Calculated properties

crystal & case & theory & remark & areal density at saturation (limit: no sites left, or further molecules bound more than 0.7 eV less strongly than the first) [molecules per nm²] \\
\hline
OH-terminated amorphous SiO2 (4.1 OH nm⁻²) & inhibitor layer of butanoic acid (bound by nPrCOOH + OH* → C4H7O2* + H2O), supercell area of 1.45 nm² & rev-vdW-DF2//r2SCAN+rVV10 & r2SCAN+rVV10 missed its lab check on layers' densities and losses; one patch of a glass that a learned potential made; the slab has a lower form & 3.4 \\